Simulation summary

LDA predicts that Inᵢ⁰ in In₂Sb₂SeTe₅ [Cm] (30-atom supercell) has a density of states within about 0.4 eV of the Fermi energy of 0.320 states/eV per atom.
BEEF-vdW gives Mo2V2S3Se5 [Pm] a density of states within about 0.4 eV of the Fermi energy of 0.547 states/eV per atom.
optB88-vdW predicts that Mg substituting for Ta in TaB2 [P-3m1] (1 in 18) has a density of states within about 0.4 eV of the Fermi energy of 0.306 states/eV per atom.
HSE03 gives V(La)⁰ in Rh₄LaMg [F4̄3m] (24-atom supercell) a density of states within about 0.4 eV of the Fermi energy of 0.714 states/eV per atom.
vdW-DF-C09 gives Pt(Ag) (site 1 of 3) in Ag₅IrSc₆ [Immm] (1 out of 10) a density of states within about 0.4 eV of the Fermi energy of 0.792 states/eV per atom.
r2SCAN+SOC predicts that S(C) in tetragonal YC₂ (x_S = 10%) has a density of states within about 0.4 eV of the Fermi energy of 0.215 states/eV per atom.
r2SCAN+rVV10 predicts that Co₇Ti₄Ge₆ [Im3̄m] has a density of states within about 0.4 eV of the Fermi energy of 0.729 states/eV per atom.
HSE06 gives Ge(Si) (site 1 of 3) in ZnPt₃Ca₂Si₄ [C222] (1 out of 12) a density of states within about 0.4 eV of the Fermi energy of 0.321 states/eV per atom.